SevenNet-l3i5 (machine-learned potential) gives Cd3BPO7 (space group Cm) an atomic volume of 14 Å³/atom. GGA-PBEsol gives a GaInZrSc(110) slab (space group P4mm, no. 99) (6.5 Å film) an E<sub>vac</sub> − E<sub>F</sub> of 3.8 eV. r²SCAN gives Ga<sub>Zn</sub> in ZnNiMg<sub>4</sub> (space group Fmmm, no. 69) (1 in 4) a substitution energy E<sub>sub</sub> of -0.3 eV. HSE predicts that a neutral Mo vacancy (site 2 of 3) in WMo7 (space group R-3m) (32-atom cell) (remark: doubtful) has a density of states N(E) averaged over approximately E<sub>F</sub> ± 0.4 eV of 0.449 states/eV per atom. WC gives Te<sub>S</sub> (2-fold site) in FeRbS<sub>2</sub> (space group C2/m, no. 12) (1 in 20) a net spin magnetic moment per cell of 0.000 μB and a largest atomic spin magnetic moment of 2.458 μB. HLE17 predicts that N<sub>O</sub> (site 3 of 4) in ZnCdMg<sub>6</sub>O<sub>8</sub> (space group C2/m, no. 12) (12.5% N) has a calculated widest DOS gap near the Fermi level E<sub>F</sub> of 1.297 eV and a calculated highest occupied to lowest unoccupied eigenvalue gap of 0.000 eV. HISS gives a FeMn<sub>2</sub>Ge(110) slab (space group F-43m, no. 216) (4.0 Å film) (remark: doubtful: it includes the strain energy of another functional's geometry) an E<sub>surf</sub> of -0.3 J/m2. HSE gives a CoRu<sub>4</sub>Ta<sub>2</sub>Ti<sub>3</sub>(110) slab (space group P4mm, no. 99) (8.6 Å film) a density of states N(E) averaged over approximately E<sub>F</sub> ± 0.2 eV of 0.416 states/eV per atom. r²SCAN gives Ni<sub>2</sub>CuMg<sub>5</sub>O<sub>8</sub> (space group P4/mmm, no. 123) (remark: doubtful) a density of states N(E) averaged over approximately E<sub>F</sub> ± 0.4 eV of 0.072 states/eV per atom, a spin polarization ratio near the Fermi energy of 68.76 % and a largest atomic spin magnetic moment of 1.678 μB. HSE predicts that a Ti<sub>4</sub>N<sub>3</sub>(11-20) slab (space group R-3m, no. 166) (4.5 Å film) has a calculated band-gap energy of 0.0 eV. r²SCAN predicts that the (010) surface of BaHOBr (space group Pnma) (8.6 Å film) has a valence band maximum below the vacuum level of 6.5 eV. SCAN+rVV10 gives a Zn<sub>2</sub>Rh<sub>3</sub>Sb(11-20) slab (space group P-3m1, no. 164) (4.3 Å film) an E<sub>vac</sub> − E<sub>F</sub> of 4.8 eV. GGA-PBEsol predicts that Ti2RuCoSi2 (space group Pmn21) has a lowest ω<sub>opt</sub>(Γ) (< 0 if imaginary) of 109.8 cm⁻¹. SOGGA predicts that AgCu<sub>2</sub>LiCl<sub>4</sub> (space group I-4, no. 82) has a calculated band-gap energy of 1.0 eV. GGA-PBEsol gives a PdMnYSi<sub>2</sub>(100) slab (space group I-4m2, no. 119) (4.0 Å film) an E<sub>vac</sub> − E<sub>F</sub> of 4.2 eV. AM05 predicts that SnGeSi<sub>14</sub> (space group P1, no. 1) has a calculated highest occupied to lowest unoccupied eigenvalue gap of 0.000 eV.